Calculated properties

PET-MAD run on CaMgSi₂O₆ (calcium magnesium metasilicate) [No. 2], temperature: 1200 finished: spread in axial thermal expansivity (largest minus smallest) from 300 to 1200 K, by molecular dynamics with a foundation-model potential = 3.6 ppm/°C